When a surface Ti atom (bonded to 6 O; 1.4 Å below the adsorbate-free surface's top heavy atom) beside intact adsorbed HfI4 on hydroxylated anatase TiO2 (001) facet with 4.7 singly coordinated OH groups per nm² (adsorbate coverage of 0.78 per nm²) is calculated with r²SCAN on r²SCAN+rVV10 geometries (remark: the real surface's full reconstruction is left out), the ground-state q_Bader(Ti) is 2.31 e.